Calculated properties

HSE predicts that Ba3ZrTiRuO9 (space group Amm2) (on the lattice of Sr3ZrTiRuO9) has a DOS within ~0.4 eV of E_F of 0.244 states/eV per atom. HSE gives trigonal FeIr2 (space group P-3m1, #164) (UUD spin structure) a DOS within ~0.4 eV of E_F of 0.606 states/eV per atom, a spin polarisation of the electronic states near the Fermi level of -4.86 % and a largest local spin magnetic moment μ_spin of 3.399 μ_B. mBEEF predicts that MnCu2 (space group Cmcm) has a DOS within ~0.4 eV of E_F of 0.333 states/eV per atom, a spin polarisation of the electronic states near the Fermi level of -8.26 % and a largest local spin magnetic moment μ_spin of 3.921 μ_B. r²SCAN gives monoclinic HfZr2MoN4 (space group C2, #5) a DOS within ~0.4 eV of E_F of 0.284 states/eV per atom.